When Nb₄Si₃C in Pm3̄m, No. 221 is calculated with GGA-PBEsol (remark: doubtful: it includes the strain energy of another functional's geometry), the alloy formation enthalpy from the Fm3̄m parent compounds NbC and NbSi is 287.4 meV/atom.